According to EV93, SbP₅ (space group #8) has a calculated VBM–CBM gap of 0.0 eV.